rhombohedral Ni3Mg2P in No. 166 was studied in TASK (remark: not checked against measurements), where its areal ballistic conductance for transport normal to the (0001) plane equals 0.975 ×10¹⁵ S/m², its areal ballistic conductance for transport normal to the (10-10) plane equals 0.550 ×10¹⁵ S/m², its areal ballistic conductance for transport normal to the (11-20) plane equals 0.539 ×10¹⁵ S/m², its areal ballistic conductance for transport normal to the (10-11) plane equals 0.592 ×10¹⁵ S/m² and its average Sharvin conductance per unit area over all plane orientations equals 0.713 ×10¹⁵ S/m². Within LAK, Ni2Zn3Si in Fd-3m (r2SCAN structure) is found to have an areal ballistic conductance for transport normal to the (001) plane of 0.570 ×10¹⁵ S/m², an areal ballistic conductance for transport normal to the (110) plane of 0.575 ×10¹⁵ S/m² and an areal ballistic conductance for transport normal to the (111) plane of 0.571 ×10¹⁵ S/m². orthorhombic NiNbP in No. 62 (r²SCAN geometry, b < a < c setting) was studied in r²SCAN with spin–orbit coupling, where its areal ballistic conductance for transport normal to the (001) plane equals 0.187 ×10¹⁵ S/m², its areal ballistic conductance for transport normal to the (100) plane equals 0.167 ×10¹⁵ S/m², its areal ballistic conductance for transport normal to the (010) plane equals 0.169 ×10¹⁵ S/m², its areal ballistic conductance for transport normal to the (110) plane equals 0.173 ×10¹⁵ S/m², its areal ballistic conductance for transport normal to the (101) plane equals 0.185 ×10¹⁵ S/m² and its areal ballistic conductance for transport normal to the (011) plane equals 0.175 ×10¹⁵ S/m². Within DFT-PBEsol, L21 InCu2Lu (remark: not checked against measurements) is found to have an areal ballistic conductance for transport normal to the (001) plane of 0.549 ×10¹⁵ S/m², an areal ballistic conductance for transport normal to the (110) plane of 0.557 ×10¹⁵ S/m², an areal ballistic conductance for transport normal to the (111) plane of 0.594 ×10¹⁵ S/m² and an average Sharvin conductance per unit area over all plane orientations of 0.567 ×10¹⁵ S/m². Within DFT-PBEsol, orthorhombic YGe3 in No. 63 (structure optimized with r2SCAN, axes chosen so that b > a > c) is found to have an areal ballistic conductance for transport normal to the (111) plane of 0.531 ×10¹⁵ S/m². tetragonal SnNi2Zr2 in No. 127 was studied in LAK (remark: not checked against measurements; the lattice has imaginary phonons at 295 K in one or more functionals), where its areal ballistic conductance for transport normal to the (001) plane equals 0.714 ×10¹⁵ S/m², its areal ballistic conductance for transport normal to the (100) plane equals 0.260 ×10¹⁵ S/m², its areal ballistic conductance for transport normal to the (110) plane equals 0.247 ×10¹⁵ S/m², its areal ballistic conductance for transport normal to the (101) plane equals 0.653 ×10¹⁵ S/m², its areal ballistic conductance for transport normal to the (111) plane equals 0.606 ×10¹⁵ S/m² and its average Sharvin conductance per unit area over all plane orientations equals 0.439 ×10¹⁵ S/m². orthorhombic AlY2Ge3 in No. 62 (r²SCAN geometry, b < a < c setting) was studied in LAK, where its areal ballistic conductance for transport normal to the (111) plane equals 0.272 ×10¹⁵ S/m². Sc3Ni4Ge4 in Immm (r2SCAN structure, axes a < b < c) was studied in DFT-r2SCAN, where its areal ballistic conductance for transport normal to the (001) plane equals 0.309 ×10¹⁵ S/m², its areal ballistic conductance for transport normal to the (100) plane equals 0.387 ×10¹⁵ S/m², its areal ballistic conductance for transport normal to the (010) plane equals 0.263 ×10¹⁵ S/m², its areal ballistic conductance for transport normal to the (110) plane equals 0.363 ×10¹⁵ S/m², its areal ballistic conductance for transport normal to the (101) plane equals 0.382 ×10¹⁵ S/m² and its areal ballistic conductance for transport normal to the (011) plane equals 0.280 ×10¹⁵ S/m². Within DFT-HSE06, orthorhombic PbAu5K3 in No. 74 (relaxed using the r2SCAN functional, a the shortest axis and b the longest) is found to have an areal ballistic conductance for transport normal to the (001) plane of 0.132 ×10¹⁵ S/m², an areal ballistic conductance for transport normal to the (100) plane of 0.233 ×10¹⁵ S/m², an areal ballistic conductance for transport normal to the (010) plane of 0.106 ×10¹⁵ S/m², an areal ballistic conductance for transport normal to the (110) plane of 0.229 ×10¹⁵ S/m², an areal ballistic conductance for transport normal to the (101) plane of 0.210 ×10¹⁵ S/m² and an areal ballistic conductance for transport normal to the (011) plane of 0.128 ×10¹⁵ S/m². Within r²SCAN with spin–orbit coupling, orthorhombic Rh5Sr2B4 in No. 69 (r2SCAN-relaxed structure, a < b < c) is found to have an areal ballistic conductance for transport normal to the (111) plane of 0.395 ×10¹⁵ S/m². Within LAK, orthorhombic V3CP in No. 63 (relaxed using the r2SCAN functional, a the shortest axis and b the longest) is found to have an areal ballistic conductance for transport normal to the (111) plane of 0.688 ×10¹⁵ S/m². Within DFT-PBEsol, orthorhombic lutetium monosilicide in No. 63 (structure optimized with r2SCAN, axes chosen so that b > a > c) is found to have an areal ballistic conductance for transport normal to the (111) plane of 0.580 ×10¹⁵ S/m². Within DFT-PBEsol, BaAg5 in P6/mmm (remark: not checked against measurements) is found to have an areal ballistic conductance for transport normal to the (0001) plane of 0.660 ×10¹⁵ S/m², an areal ballistic conductance for transport normal to the (10-10) plane of 0.407 ×10¹⁵ S/m², an areal ballistic conductance for transport normal to the (11-20) plane of 0.422 ×10¹⁵ S/m², an areal ballistic conductance for transport normal to the (10-11) plane of 0.596 ×10¹⁵ S/m² and an average Sharvin conductance per unit area over all plane orientations of 0.521 ×10¹⁵ S/m². tetragonal NiHf4P in No. 124 (DFT-r2SCAN optimised crystal structure) was studied in r²SCAN with spin–orbit coupling, where its areal ballistic conductance for transport normal to the (001) plane equals 0.478 ×10¹⁵ S/m², its areal ballistic conductance for transport normal to the (100) plane equals 0.324 ×10¹⁵ S/m², its areal ballistic conductance for transport normal to the (110) plane equals 0.330 ×10¹⁵ S/m², its areal ballistic conductance for transport normal to the (101) plane equals 0.435 ×10¹⁵ S/m² and its areal ballistic conductance for transport normal to the (111) plane equals 0.413 ×10¹⁵ S/m². Within TASK, hexagonal Cu2La in No. 191 (remark: not checked against measurements) is found to have an areal ballistic conductance for transport normal to the (0001) plane of 0.515 ×10¹⁵ S/m², an areal ballistic conductance for transport normal to the (10-10) plane of 0.687 ×10¹⁵ S/m², an areal ballistic conductance for transport normal to the (11-20) plane of 0.713 ×10¹⁵ S/m², an areal ballistic conductance for transport normal to the (10-11) plane of 0.647 ×10¹⁵ S/m² and an average Sharvin conductance per unit area over all plane orientations of 0.661 ×10¹⁵ S/m². orthorhombic Pd2YGe in No. 62 (DFT structure at the r2SCAN level, a axis longest and c shortest) was studied in DFT-r2SCAN, where its areal ballistic conductance for transport normal to the (001) plane equals 0.179 ×10¹⁵ S/m², its areal ballistic conductance for transport normal to the (100) plane equals 0.225 ×10¹⁵ S/m², its areal ballistic conductance for transport normal to the (010) plane equals 0.297 ×10¹⁵ S/m², its areal ballistic conductance for transport normal to the (110) plane equals 0.252 ×10¹⁵ S/m², its areal ballistic conductance for transport normal to the (101) plane equals 0.200 ×10¹⁵ S/m² and its areal ballistic conductance for transport normal to the (011) plane equals 0.228 ×10¹⁵ S/m².